Computed values

| formula | system | functional | remark | stepwise reaction energy per added molecule for a coverage increase from 0 to 0.9 molecules/nm² [eV] | stepwise reaction energy per added molecule for a coverage increase from 0.9 to 1.8 molecules/nm² [eV] | stepwise reaction energy per added molecule for a coverage increase from 1.8 to 2.7 molecules/nm² [eV] | stepwise reaction energy per added molecule for a coverage increase from 2.7 to 3.6 molecules/nm² [eV] | stepwise reaction energy per added molecule for a coverage increase from 3.6 to 4.5 molecules/nm² [eV] |
|---|---|---|---|---|---|---|---|---|
| a-Al₂O₃ slab with 7.2 surface OH per nm² | inhibitor layer of 1-hexyne (bound by BuCCH + H* → C6H11*), 1.11 nm² cell | rev-vdW-DF2//r²SCAN+rVV10 | r2SCAN+rVV10 missed its lab check on layers' densities and losses; one patch of a glass that a learned potential made; sensitive to the site; the slab has a lower form; this layer may not form | -1.99 | -1.97 | -1.70 | -1.72 | -1.12 |